| Crystal | Symmetry | Method | Nearest neighbours (Zn–As) [Å] | Nearest neighbours (Sn–As) [Å] |
|---|---|---|---|---|
| ZnSn2As3 | Cc | r2SCAN+rVV10 | 2.47 | 2.63 |